DFT results

second transition state for Ti–O bond cleavage in Ti(OH)₂F-OTi(OH)₃ (TiO₂ cluster model) by HF in aqueous solution, 3 further explicit waters, etchant at 1 mol/L, a path on which the metal first binds the new group; at this point: Ti-O breaks | ωB97M-V/SMD//B3LYP-D4 | Ti-O Wiberg bond order (bond to the leaving group): 0.06 | intrinsic atomic orbital charge on the central Ti: 1.46 e | intrinsic atomic orbital charge on the leaving O: -0.70 e